DFT results

ZrVNiSi3 (space group #38); DFT-PBEsol (remark: without LO-TO splitting); top zone-centre optical mode 406 cm⁻¹
MgAu3 (space group #139), at the lattice parameters of TiAu3; DFT-PBEsol; bulk resistivity at room temperature 4.9 μΩ cm
TaPt2Se2S3Te (space group #8); r2SCAN+D3(BJ); mean Se–neighbor distance (3 nearest neighbors) 2.539 Å; mean S–neighbor distance (3 nearest neighbors) 2.473 Å
WTi3N4 (space group #25); DFT-r2SCAN; DOS near E_F (about ±0.2 eV) 0.202 states/eV per atom; spin polarization around the Fermi energy -63.20 %; maximum atom-resolved spin moment 0.537 μ_B
Pb4SSe2Te (space group P2/m); DFT (LDA) (remark: without LO-TO splitting); top zone-centre optical mode 168 cm⁻¹
Hf2Zr4B3C (space group #5); HSE12s; theoretical VBM–CBM gap 0.00 eV
Sr2SCl2 (space group #166); DFT (LDA) (remark: without LO-TO splitting); top zone-centre optical mode 244 cm⁻¹
In2LuAlSe5S (space group P1); DFT-r2SCAN; ε_∞ (isotropic average) 8.598; directionally averaged long-wavelength refractive index 2.932
MoRu3Cu2 (space group #123), at the lattice parameters of MoPt3Cu2; DFT-HSE06; DOS near E_F (about ±0.2 eV) 1.093 states/eV per atom
Nb2Mo (space group #123); HSE03; DOS near E_F (about ±0.4 eV) 0.850 states/eV per atom
Ta4Nb7Mo (space group #139); DFT-PBEsol; a 4.605 Å; cell parameter along the c axis 19.61 Å; mass density 11.74 g/cm³; mean nearest-neighbour distance 2.808 Å
GaBP2 (space group #156); DFT-HSE06; formation energy per atom -0.21 eV/atom
CdZn3Te4 (space group #160); DFT-HSE06; theoretical VBM–CBM gap 1.83 eV
Hf4InC2Se (space group #187); PET-OMAD-S (machine-learned potential); lowest zone-center optical phonon frequency (negative if imaginary) 59.60 cm⁻¹
Hf2TaNbSi2 (space group #71); DFT-r2SCAN; cell volume per atom 17.7 Å³ per atom
MgZnGe2P4 (space group #82); DFT-PBEsol; bulk modulus 75 GPa